First-principles data

1. F-Si(100)(2×1) with one Si-F bond on each dimer atom, one impact of a neutral 25 eV Ar atom, incident along the normal, aimed at a point 0.1 Å from the highest Si atom, on a line that passes 0.59 Å from F 1.5 Å above the top and 0.10 Å from Si at the top, slab at 0 K, at the moment of the greatest force on the projectile: HSE06 on r2SCAN geometries (remark: not checked against measurements; one trajectory, not a mean) relative potential energy (reference: substrate at rest, projectile far from the surface) 8.52 eV